1. AgYOTe (R3m, no. 160): PBE (remark: doubtful) average DOS within approximately ±0.2 eV of the Fermi level 0.260 states/eV per atom
2. Sn2GeSiO8 (Cmmm), -1% biaxial strain in the (010) plane: PBE0@PBE calculated minimum direct band gap 4.304 eV